Simulation summary

Formula & Space group & System & Method & Remark & Result \\
\hline
C2H5 on Al/Ir-terminated IrAl(110) & - & - & RPBE//rev-vdW-DF2 & the same calculation in rev-vdW-DF2 missed its lab check & formation energy (against CH4(g) and H2(g)) 1.71 eV \\
dissociation of adsorbed SiH2Cl into SiH2* and Cl* on Si-terminated t-WSi2(112) (tetragonal) & - & - & r2SCAN+rVV10//rev-vdW-DF2 & not checked against measurements & reaction energy (each species adsorbed separately) -0.63 eV \\
ionizing electron–Ag(N2) collision yielding N2⁺ + Ag + 2e in the gas phase & - & - & B2GP-PLYP-D3(BJ)//ωB97X-D3(BJ) & not checked against measurements & thermochemical threshold energy at 0 K 15.58 eV \\
Ga1 N1 & No. 186 & S substituting for N at an a-type threading edge dislocation (TED), Burgers vector 1/3⟨11-20⟩, line along [0001], glide plane (1-100), core structure: 5/7 ring, one defect per 10.4 Å of line & r2SCAN & - & distance from S to its nearest atom (at the core, charge +1) 2.32 Å; Löwdin charge of S (at the core, charge +1) -0.13 e; distance of its best site from the core's centre (charge +1) 3.6 Å; excess Voronoi volume of its best site in the clean core (charge +1) 18.4 % \\
Cu_6 cluster on 1L-MoS2 & - & unreacted with the surface & PBEsol & the same calculation in r2SCAN+rVV10 missed its lab check & energy of the heaped or upright form less the flat-lying form -0.31 eV \\
solid Si5H8Cl4 (SMILES Cl[SiH2][Si]([SiH2]Cl)([SiH2]Cl)[SiH2]Cl) & - & molecular crystal, space group I-4, 1 formula unit per primitive cell & r2SCAN+rVV10//rev-vdW-DF2 & the same calculation in rev-vdW-DF2 missed its lab check on differences between like compounds; melting and decomposition are ignored; a very soft mode may overstate the entropy and pressure & log10 of the vapor pressure in Pa (25 °C) 0.9; log10 of the vapor pressure in Pa (75 °C) 3.7; log10 of the vapor pressure in Pa (125 °C) 5.7; sublimation temperature at a vapor pressure of 1 Torr 318 K \\
a-InZnO (In:Zn = 1:1) & - & Zn atom (bonded to 4 O at 1.92 to 2.14 Å), defect-free, quenched sample 1 & r2SCAN with semicore states & such values missed their lab check; a learned potential made the glass & quadrupole coupling C_Q of ⁶⁷Zn 34.2 MHz \\
CH2C on Rh(111) with 6.0 preadsorbed CO per nm² & - & 1.01 nm² cell & optB88-vdW//rev-vdW-DF2 & the same calculation in rev-vdW-DF2 missed its lab check on clean surfaces & formation energy (against CH4(g) and H2(g)) 1.61 eV; change in adsorption energy from the clean surface (positive if weaker) -0.03 eV \\